ZrNa2K2Se4 (C2/m) was studied in PBEsol (remark: doubtful), where its electron band mass equals 0.58 m0.
AgTlSe (P4/nmm) was studied in r2SCAN, where its electron band mass equals 0.17 m0.
Within PBEsol, CdNa2GeSe3S (Cm) is found to have an electron band mass of 0.41 m0.
TlAgS (P4/nmm) was studied in LDA (remark: doubtful: the gap is so narrow that the bands may be inverted), where its electron band mass equals 0.12 m0.
Within LDA, K2CsI3 (P-3m1) is found to have an electron band mass of 0.32 m0.
GaScMg3O6 (R3m) was studied in SOGGA, where its electron band mass equals 0.46 m0.
Within MS-B86bl, LiTaTe2 (P63/mmc) is found to have an electron band mass of 0.41 m0.
Within rVV10, CdCaAsCl (R-3m) is found to have an electron band mass of 0.14 m0.